DFT results

LiZn<sub>2</sub>InSe<sub>4</sub> [I-42m, No. 121] by MACE-MPA-0 (machine-learned potential) => elastic stiffness c44 27.73 GPa, Poisson's ratio (Hill) 0.300, longitudinal sound velocity v<sub>l</sub> (polycrystalline) 3.858 km s⁻¹, polycrystalline shear wave velocity 2.063 km s⁻¹, Debye temperature from elastic constants 234.2 K
Cu<sub>2</sub>FeSiS<sub>4</sub> [I-42m, No. 121] by SevenNet-l3i5 (machine-learned potential) (remark: not the ground state) => elastic stiffness c44 37.04 GPa, Poisson's ratio (Hill) 0.348, longitudinal sound velocity v<sub>l</sub> (polycrystalline) 5.457 km s⁻¹, polycrystalline shear wave velocity 2.634 km s⁻¹, Debye temperature from elastic constants 336.4 K
InGa<sub>2</sub>Sb<sub>3</sub> [I-4m2, No. 119] by PET-OMAD-S (machine-learned potential) => elastic stiffness c44 29.89 GPa, Poisson's ratio (Hill) 0.283, estimated Vickers hardness (empirical correlation) 3.459 GPa, longitudinal sound velocity v<sub>l</sub> (polycrystalline) 3.668 km s⁻¹, polycrystalline shear wave velocity 2.018 km s⁻¹, Debye temperature from elastic constants 214.4 K
K<sub>2</sub>NaAg<sub>3</sub>Sb<sub>2</sub> [R-3m, No. 166] by DFT-PBEsol => elastic stiffness c44 7.08 GPa